Simulation summary

Calculations on Co₃AlGa₂ in #164 with DFT-LDA (remark: doubtful: it includes the strain energy of another functional's geometry) yield a CoAl–CoGa mixing energy (Pm3̄m endmembers as reference) of -3.341 meV atom⁻¹.